Within r²SCAN+rVV10, adsorbed NH₂ on Si(111):H with every surface Si site bearing one H (non-dissociative adsorption, θ = 0.87 nm⁻²) (remark: at best metastable, as a reacted form is lower in r2SCAN+rVV10; a bond of the surface opens) is found to have a ΔE_vac on adsorption of -0.19 eV and an absolute value of the Hirshfeld magnetic moment on the adsorbate of 0.03 μ_B.